Simulation summary

compound  symmetry  functional  calculated energy band gap [eV]
Ca2AuO2Cl  R-3m  DD-r2SCANH with spin-orbit coupling  4.64
PtTeCl  P2_1/c  hybrid DFT (HSE06)  1.53
RbMg6Se6Br  Imm2  r2SCANh  3.85
KFeO  I4/mmm  hybrid DFT (HSE06)  0.72
NaPbAs  P63mc  DFT (r2SCAN)  0.27
NaCaBi  F-43m  hybrid DFT (HSE06)  1.52
GeAsTe  P-3m1  hybrid DFT (HSE06)  0.00
SrCaSi  Pnma  DD-r2SCANH with spin-orbit coupling  0.99
InAsF6  R-3  hybrid DFT (HSE06)  4.58
Li2RuCuAs2  P4/nmm  r2SCAN+rVV10  0.00
Hf2TeBr6  C2/m  hybrid DFT (HSE06)  2.28
Pb2HgCl6  P-1  hybrid DFT (HSE06)  3.77